First-principles data

Within TASK on r2SCAN geometries, substitutionally Sb-doped Zn2SnO4 (P4122) (6.25% of Zn sites, 1.5×10²¹ cm⁻³) (ordered neutral dopants, site CN = 4 (O neighbors), undoped-host lattice (r2SCAN), site sym. 2, w/o SOC) (remark: not checked against measurements) is found to have a theoretical mean energy of the Sb s level in the gap (above the valence band edge) of 1.10 eV, a theoretical bottom of the Sb s level in the gap (above the valence band edge) of 0.89 eV, a theoretical top of the Sb s level in the gap (above the valence band edge) of 1.18 eV, a filling of the Sb s level in the gap of 100 % and a share on Sb of the Sb s level in the gap of 28 %.